Simulation summary

Crystal, Space group, Case, Theory, Remark, Result
surface reaction H₂* + F* → HF* + H* on the Rh(111) surface, -, -, RPBE//rev-vdW-DF2, not checked against measurements, "reaction energy E_rxn, non-interacting separate adsorbates -0.66 eV"
reaction Al(CH3)2(Cp)* → Al(CH3)2* + (Cp)* on Al/Co-terminated CoAl(110), -, -, rev-vdW-DF2, this method puts whole depositions too far uphill, "reaction energy E_rxn, non-interacting separate adsorbates -0.57 eV"
indium gallium zinc oxide, "P2/m, No. 10", "Gaᵢ center, Ga and Zn ordered in rows, charge +3, atom: O with 1 Zn at 1.91 Å, 1 Ga at 2.00 Å and 2 In at 2.20 to 2.26 Å, 1.9 Å from the defect", r2SCAN ΔSCF, "such values missed their lab check; metastable, as the same atoms form a lower defect", ΔEB(O 1s) relative to the same site in the perfect lattice 1.23 eV; O 1s XPS chemical shift vs. the mean of all oxygen sites in the defect-free crystal 1.00 eV; initial-state contribution to the O 1s core-level shift relative to the same site in the perfect crystal 1.28 eV; final-state relaxation contribution to the O 1s BE shift from the perfect-lattice value at the same site -0.05 eV
tetragonal (P42/nmc) HfO2 with Si on 6.25% of the cation sites, -, "clamped to the polar phase's (001) plane at 0% biaxial strain, in its own lowest orientation, one quasi-random Hf30Si2O64 cell", r2SCAN+rVV10, "the tetragonal cell is distorted, and is tetragonal only on average", "Q_Bader(Si), mean 3.31 e; Q_Bader(Hf), mean 2.73 e; Q_Bader(O), mean -1.38 e"